{"compound": "SnPb₃S₈", "space_group": "R-3, rhombohedral", "method": "rev-vdW-DF2", "remark": "doubtful: it includes the strain energy of another functional's geometry", "alloy formation enthalpy from the Pa-3 parent compounds PbS₂ and SnS₂ [meV atom⁻¹]": -0.390}